Computed values

[RPBE-D3//r2SCAN+rVV10] acetone adsorbed on α-quartz SiO2(0001) with 9.7 geminal silanols per nm², undissociated, 0.70 molecules/nm² (remark: the same calculation in r2SCAN+rVV10 missed its lab check): adsorbate binding energy E_b (more negative = stronger binding) = -0.44 eV